DFT results

monoclinic ZrO$_{2}$, carbon–strontium complex ($\mathrm{C_{O}}$–$\mathrm{Sr_{Zr}}$), charge +1, spin 1/2, on the O site with 3 Zr at a mean 2.09 Å, about C1 symmetry, nucleus: Zr with 6 O at 2.00 to 2.30 Å and 1 C at 2.43 Å, 2.43 Å from the atom with the most spin / r2SCAN on HSE06 geometries (remark: this charge is never the stable one; the isotropic part lacks core polarization; in a test radical the isotropic part was over 25% off the all-electron value) / ⁹¹Zr anisotropic hyperfine coupling constant b (A∥ = a + 2b): -5.27 MHz